Calculated properties

Formula & Symmetry & System & Method & Remark & Result \\
\hline
quartz (O$_2$Si) & P3$_2$21 & nitrogen–copper defect pair (N$_\text{O}$–Cu$_\text{i}$), charge +2, spin 1, about C1 symmetry, nucleus: O with 2 Si at 1.63 to 1.67 Å, 3.46 Å from the atom with the most spin & PBEsol on HSE06 geometries & - & Fermi contact hyperfine coupling a$_{iso}$ of ¹⁷O -10.1 MHz; ¹⁷O anisotropic hfi parameter (A∥ − a)/2 -2.98 MHz; atomic spin population (Voronoi partitioning) 0.033 electrons \\
monoclinic HfO$_2$ & P2$_1$/c & tin–hydrogen defect pair (Sn$_\text{Hf}$–H$_\text{i}$), charge 0, spin 1/2, about C1 symmetry, nucleus: O with 3 Hf at 2.12 to 2.22 Å and 1 Sn at 2.34 Å, 2.34 Å from the atom with the most spin & PBEsol on HSE06 geometries & this charge is never the stable one & Fermi contact hyperfine coupling a$_{iso}$ of ¹⁷O -39.6 MHz; ¹⁷O anisotropic hfi parameter (A∥ − a)/2 -7.25 MHz; ¹⁷O quadrupole coupling constant -0.94 MHz; atomic spin population (Voronoi partitioning) 0.061 electrons \\